Computed values

Bi4Ca12K3Se3Br9 in #155 by r2SCAN meta-GGA => formation energy -1.81 eV per atom
Os2Ru3FeMg2Si8 in #2 by r²SCAN+rVV10 => density 7.65 g/cm³, energy above competing phases 25 meV/atom, cohesive energy 5.75 eV/atom
VCoGa2 in Fm-3m by r²SCAN+rVV10 => volume 12.9 Å³ per atom
Ta3TiLiN5 in #12 by r2SCAN meta-GGA => density 11.09 g/cm³, cohesive energy 6.85 eV/atom, states at Fermi level 0.073 per eV per atom
SnBeN2 in #33, aluminum replacing tin (Al_Sn) by a hydrogen-like model (on r²SCAN+rVV10's band mass) (remark: a hydrogen-like estimate) => Al's acceptor level above the valence-band top 0.07 eV, defect's deepest level, from the nearer band edge 0.07 eV
Al2InSbAs2 in #36 by r²SCAN+rVV10 => volume 26.3 Å³ per atom
ZnCu4AgO8 in #119, (112) surface by r2SCAN meta-GGA => surface energy 0.96 J/m²
HgAuMn in #99 by r2SCAN meta-GGA => density 13.43 g/cm³, energy above competing phases 96 meV/atom, cohesive energy 2.49 eV/atom, states at Fermi level 0.39 per eV per atom
K2NiF4-type Ca2SiO4 in I4/mmm by r2SCAN meta-GGA => electronic permittivity by r2SCAN 3.50
Al2Ir2Si in #164 by r2SCAN meta-GGA => formation energy -0.80 eV per atom
CuAgBaGeS4 in #82 by r²SCAN+rVV10 => formation energy -0.94 eV per atom
ZnSCl2 in #5 by PBE0 => theoretical band gap 4.70 eV